gaseous RuMeF2⁻, triplet, anion of: difluoro(methyl)ruthenium | ωB97M-V//ωB97X-D3(BJ) (remark: the singlet is spin-contaminated, so the true gap is probably about twice this) | electronic energy of the singlet relative to the triplet: 0.37 eV
gaseous IrF3, name: iridium trifluoride | PBE0-D3(BJ)//ωB97X-D3(BJ) (remark: the singlet is spin-contaminated, so the true gap is probably about twice this) | electronic energy of the singlet relative to the triplet: 0.36 eV
gaseous WS2, name: tungsten disulfide | B2GP-PLYP-D3(BJ)//ωB97X-D3(BJ) (remark: the singlet is spin-contaminated, so the true gap may differ much; a ground state's spin is unsure) | electronic energy of the singlet relative to the triplet: 0.04 eV
gaseous TiBr⁺, triplet, cation of: titanium monobromide | PBE0-D3(BJ)//ωB97X-D3(BJ) (remark: the singlet is spin-contaminated, so the true gap is probably about twice this) | electronic energy of the singlet relative to the triplet: 0.40 eV
gaseous V(SiH3)Cl3⁺, triplet, rearranged, cation of: trichloro(silyl)vanadium | ωB97M-V//ωB97X-D3(BJ) (remark: the singlet is spin-contaminated, so the true gap is probably about twice this) | electronic energy of the singlet relative to the triplet: 0.32 eV
gaseous WF2Cl⁺, triplet, cation of: chlorodifluorotungsten | ωB97M-V//ωB97X-D3(BJ) (remark: the singlet is spin-contaminated, so the true gap may differ much; a ground state's spin is unsure) | electronic energy of the singlet relative to the triplet: 0.03 eV
gaseous SO, name: sulfur monoxide | B2GP-PLYP-D3(BJ)//ωB97X-D3(BJ) (remark: the singlet is spin-contaminated, so the true gap is probably about twice this) | electronic energy of the singlet relative to the triplet: 0.33 eV
gaseous Ru(allyl)⁺, triplet, cation of: (allyl)ruthenium | r²SCAN-D4//ωB97X-D3(BJ) (remark: the singlet is spin-contaminated, so the true gap is probably about twice this) | electronic energy of the singlet relative to the triplet: 0.40 eV
gaseous MoCl4, name: molybdenum tetrachloride | B2GP-PLYP-D3(BJ)//ωB97X-D3(BJ) (remark: the singlet is spin-contaminated, so the true gap is probably about twice this) | electronic energy of the singlet relative to the triplet: 0.36 eV
gaseous ZrI2, name: zirconium diiodide | r²SCAN-D4//ωB97X-D3(BJ) (remark: the singlet is spin-contaminated, so the true gap is probably about twice this) | electronic energy of the singlet relative to the triplet: 0.19 eV
gaseous MnO2⁺, triplet, cation of: manganese dioxide | r²SCAN-D4//ωB97X-D3(BJ) (remark: the singlet is spin-contaminated, so the true gap is probably about twice this; a ground state's spin is unsure) | electronic energy of the singlet relative to the triplet: 0.20 eV
gaseous Rh(O2CH), name: (formato)rhodium | PBE0-D3(BJ)//ωB97X-D3(BJ) (remark: the singlet is spin-contaminated, so the true gap may differ much) | electronic energy of the singlet relative to the triplet: 0.31 eV
gaseous VO(OH)2⁻, triplet, anion of: dihydroxooxovanadium | r²SCAN-D4//ωB97X-D3(BJ) (remark: the singlet is spin-contaminated, so the true gap may differ much) | electronic energy of the singlet relative to the triplet: 0.09 eV
gaseous RhOF2⁻, triplet, anion of: difluorooxorhodium | r²SCAN-D4//ωB97X-D3(BJ) (remark: the singlet is spin-contaminated, so the true gap is probably about twice this) | electronic energy of the singlet relative to the triplet: 0.25 eV
gaseous RhCp, name: (cyclopentadienyl)rhodium | r²SCAN-D4//ωB97X-D3(BJ) (remark: the singlet is spin-contaminated, so the true gap is probably about twice this) | electronic energy of the singlet relative to the triplet: 0.24 eV
gaseous TiCp(OH), name: (cyclopentadienyl)(hydroxo)titanium | r²SCAN-D4//ωB97X-D3(BJ) (remark: the singlet is spin-contaminated, so the true gap is probably about twice this) | electronic energy of the singlet relative to the triplet: 0.34 eV
gaseous SnH⁻, triplet, anion of: tin monohydride | ωB97M-V//ωB97X-D3(BJ) (remark: the singlet is spin-contaminated, so the true gap is probably about twice this) | electronic energy of the singlet relative to the triplet: 0.18 eV
gaseous MoO2, name: molybdenum dioxide | B2GP-PLYP-D3(BJ)//ωB97X-D3(BJ) (remark: the singlet is spin-contaminated, so the true gap is probably about twice this) | electronic energy of the singlet relative to the triplet: 0.25 eV
gaseous ZrCp⁻, triplet, anion of: (cyclopentadienyl)zirconium | ωB97M-V//ωB97X-D3(BJ) (remark: the singlet is spin-contaminated, so the true gap is probably about twice this; spin-contaminated) | electronic energy of the singlet relative to the triplet: 0.30 eV
gaseous WOF⁺, triplet, cation of: fluorooxotungsten | r²SCAN-D4//ωB97X-D3(BJ) (remark: the singlet is spin-contaminated, so the true gap is probably about twice this) | electronic energy of the singlet relative to the triplet: 0.23 eV
gaseous SbO2⁺, triplet, cation of: antimony dioxide | PBE0-D3(BJ)//ωB97X-D3(BJ) (remark: the singlet is spin-contaminated, so the true gap is probably about twice this; a ground state's spin is unsure) | electronic energy of the singlet relative to the triplet: 0.07 eV
gaseous Cu(OH)2⁺, triplet, cation of: dihydroxocopper | r²SCAN-D4//ωB97X-D3(BJ) (remark: the singlet is spin-contaminated, so the true gap is probably about twice this) | electronic energy of the singlet relative to the triplet: 0.16 eV
gaseous IrCp(N2), name: (cyclopentadienyl)(dinitrogen)iridium | PBE0-D3(BJ)//ωB97X-D3(BJ) (remark: the singlet is spin-contaminated, so the true gap is probably about twice this) | electronic energy of the singlet relative to the triplet: 0.17 eV
gaseous NbOBr2⁻, triplet, anion of: dibromooxoniobium | PBE0-D3(BJ)//ωB97X-D3(BJ) (remark: the singlet is spin-contaminated, so the true gap may differ much) | electronic energy of the singlet relative to the triplet: 0.22 eV
gaseous W(C6H6), name: (benzene)tungsten | PBE0-D3(BJ)//ωB97X-D3(BJ) (remark: the singlet is spin-contaminated, so the true gap may differ much; a ground state's spin is unsure) | electronic energy of the singlet relative to the triplet: 0.14 eV
gaseous RuCp(CO)⁻, triplet, anion of: carbonyl(cyclopentadienyl)ruthenium | B2GP-PLYP-D3(BJ)//ωB97X-D3(BJ) (remark: the singlet is spin-contaminated, so the true gap is probably about twice this) | electronic energy of the singlet relative to the triplet: 0.14 eV
gaseous MoF2(NH2)⁻, triplet, anion of: amidodifluoromolybdenum | PBE0-D3(BJ)//ωB97X-D3(BJ) (remark: the singlet is spin-contaminated, so the true gap is probably about twice this; a ground state's spin is unsure) | electronic energy of the singlet relative to the triplet: 0.33 eV
gaseous NbO(OH), name: hydroxooxoniobium | ωB97M-V//ωB97X-D3(BJ) (remark: the singlet is spin-contaminated, so the true gap is probably about twice this) | electronic energy of the singlet relative to the triplet: 0.21 eV
gaseous PtF5⁺, triplet, cation of: platinum pentafluoride | r²SCAN-D4//ωB97X-D3(BJ) (remark: the singlet is spin-contaminated, so the true gap is probably about twice this) | electronic energy of the singlet relative to the triplet: 0.13 eV
gaseous Ir(EtCp), name: (ethylcyclopentadienyl)iridium | ωB97M-V//ωB97X-D3(BJ) | electronic energy of the singlet relative to the triplet: 0.39 eV
gaseous IrCl3(OH)⁻, triplet, anion of: trichloro(hydroxo)iridium | r²SCAN-D4//ωB97X-D3(BJ) (remark: the singlet is spin-contaminated, so the true gap is probably about twice this) | electronic energy of the singlet relative to the triplet: 0.23 eV
gaseous NiCl2(SMe2), name: dichloro(dimethyl sulfide)nickel | ωB97M-V//ωB97X-D3(BJ) (remark: the singlet is spin-contaminated, so the true gap may differ much) | electronic energy of the singlet relative to the triplet: 0.46 eV